Compound	Symmetry	System	Theory	Result
hcp Al	P6$_3$/mmc	-	DFT (PBEsol)	lowest optical phonon at the zone centre (negative if imaginary) 140.6 cm⁻¹
NaHgCl2	P4/mmm	-	PET-OMat-S (machine-learned potential)	lowest optical phonon at the zone centre (negative if imaginary) 53.48 cm⁻¹
PaBr$_4$	I4$_1$/amd	-	DFT (PBEsol)	lowest optical phonon at the zone centre (negative if imaginary) 11.29 cm⁻¹
ScInN2	I41/amd	-	SevenNet-0+D3(BJ) (machine-learned potential)	lowest optical phonon at the zone centre (negative if imaginary) 129.8 cm⁻¹
Li$_2$BC$_2$	I4/mmm	-	PET-OMAD-S (machine-learned potential)	lowest optical phonon at the zone centre (negative if imaginary) 280.8 cm⁻¹
BiSnCa$_4$	P4mm	-	PET-MAD-S 1.6 (machine-learned potential)	lowest optical phonon at the zone centre (negative if imaginary) 58.81 cm⁻¹
GaAl2As3	P3m1	-	SevenNet-0+D3(BJ) (machine-learned potential)	lowest optical phonon at the zone centre (negative if imaginary) 63.48 cm⁻¹
Ga$_6$La	Pm$\bar{3}$m	-	r2SCAN meta-GGA	lowest optical phonon at the zone centre (negative if imaginary) -64.11 cm⁻¹
Ge2SSe	R-3m	-	DFT (PBEsol)	lowest optical phonon at the zone centre (negative if imaginary) -85.14 cm⁻¹
LiPF$_6$	R$\bar{3}$	+3% biaxial strain in the (0001) plane, other dimensions held	DFT (PBE)	lowest optical phonon at the zone centre (negative if imaginary) 33.99 cm⁻¹; mean electronic relative permittivity 1.811; long-wavelength refractive index (mean over directions) 1.346; birefringence (extraordinary less ordinary index) 0.000
TiTaRu2	P4/mmm	+1% uniaxial strain along [001]	PET-OMat-S (machine-learned potential)	lowest optical phonon at the zone centre (negative if imaginary) 124.5 cm⁻¹
Pd3Sn2Sb2	Cm	-	PET-OMat-S (machine-learned potential)	lowest optical phonon at the zone centre (negative if imaginary) 53.66 cm⁻¹
Sn$_2$CGe	P$\bar{4}$m2	-	r2SCAN meta-GGA	lowest optical phonon at the zone centre (negative if imaginary) 77.39 cm⁻¹
Al$_2$B$_2$N$_3$Sb	P$\bar{6}$m2	-	rVV10	lowest optical phonon at the zone centre (negative if imaginary) -414.0 cm⁻¹
ordered In$_{0.75}$Ga$_{0.25}$Se$_{0.75}$S$_{0.25}$	P3m1	-1.5% biaxial strain in the (0001) plane	PET-OMat-S+D3(BJ) (machine-learned potential)	lowest optical phonon at the zone centre (negative if imaginary) 17.88 cm⁻¹
2H-WSe$_2$	-	-1.6% uniaxial strain along [1-100]	GFN1-xTB (tight binding)	lowest optical phonon at the zone centre (negative if imaginary) 23.34 cm⁻¹